bare (100)-oriented Si substrate with p(2×2)-ordered buckled dimers vs. an a-Al₂O₃ substrate with 7.2 surface OH groups/nm², initial uptake of PCl3 with no inhibitor, precursor at 10 Pa by transition-state theory on r2SCAN+rVV10 (no better than guessing on published processes) (remark: this method missed its lab check on sticking probabilities; first steps on ideal surfaces, not a film's selectivity; one patch of a glass that a learned potential made; the limits are for a further step that takes 1 s or no time; the slab has a lower form; this approach missed its lab check on selectivity; uptake on Al2O3 may be too low; uptake on bare Si may be too high) -> lower bound on log10 of the ratio of the uptake rate on bare Si to that on Al₂O₃ at 400 °C 0.0, lower bound on log10 of the ratio of the uptake rate on bare Si to that on Al₂O₃ at 500 °C 0.0, lower bound on log10 of the ratio of the uptake rate on bare Si to that on Al₂O₃ at 600 °C 0.0, log₁₀ of the bare Si to Al₂O₃ uptake-rate ratio at 400 °C (upper limit) 6.1, log₁₀ of the bare Si to Al₂O₃ uptake-rate ratio at 500 °C (upper limit) 5.9, log₁₀ of the bare Si to Al₂O₃ uptake-rate ratio at 600 °C (upper limit) 5.8